Crystal; System; Method; Remark; Result
amorphous In-Ga oxide (In:Ga = 3:1); "O atom (bonded to 3 In and 1 Ga; 3.00 Å from the defect) at interstitial H (charge -1; as a hydroxyl; nearest metals In at 2.3 Å, In at 2.4 Å, In at 2.7 Å, In at 2.9 Å and In at 2.9 Å)"; r²SCAN; "such values missed their lab check; a learned potential made the glass; metals trap two of the electrons, and in HSE06 such forms are almost never as stable as charge +1"; "¹⁷O quadrupole coupling C_Q (eQV_zz/h) -1.94 MHz; electric field gradient asymmetry parameter 0.60"
low-cristobalite SiO₂ (101) facet terminated by single silanols at 4.9/nm²; "N atom (in ClH2NOV; bonded to 2 H and V; donating an H bond to O) of the adsorbed product of the step O-VOCl2* + NH3 → O-VOCl(NH2)* + HCl (earlier: VOCl3 binds at O-H and loses Cl as HCl), 0.61 nm⁻² coverage"; r2SCAN ΔSCF on r2SCAN+rVV10 geometries; "its lab check passed, but had no case like this; the product may have lower forms"; N 1s binding energy (referenced to the vacuum level of the adsorbate-free surface, calibrated to one measured line) 404.17 eV